YAuO$_{6}$Se (P$\bar{1}$); HSE06; calculated VBM–CBM gap: 3.1 eV
chalcopyrite AlInAs$_{2}$; an optimally tuned hybrid with spin-orbit coupling; calculated VBM–CBM gap: 1.7 eV
RbOH·3H2O (Pm); r2SCAN; calculated VBM–CBM gap: 5.3 eV
MgKN (P4/nmm); HSE06; calculated VBM–CBM gap: 2.5 eV
IrTeI (C2/m); HSE06; calculated VBM–CBM gap: 1.4 eV
ZnO$_{2}$H$_{2}$ (P2$_{1}$); HSE06; calculated VBM–CBM gap: 4.3 eV
MgSnF6 (R-3); HSE06; calculated VBM–CBM gap: 7.8 eV
OsP4 (C2221); HSE06; calculated VBM–CBM gap: 1.4 eV; vs lab value: OsP4 (r, CdP4 type, P21/c): band gap 0.4 eV (powder, 300 to 500 K, thermal gap, twice the resistivity activation energy, resistivity vs temperature)
SnCsF$_{3}$ (R$\bar{3}$); rev-vdW-DF2; calculated VBM–CBM gap: 3.7 eV
ReNCl$_{4}$ (I4); GW (G₀W₀@r2SCAN); calculated VBM–CBM gap: 2.2 eV
U$_{3}$Ag$_{4}$O$_{10}$ (Cmmm); r2SCAN+U; calculated VBM–CBM gap: 0.0 eV
B4Fe3O12Tb (R32); r2SCAN+U (remark: 4f levels left out); calculated VBM–CBM gap: 2.7 eV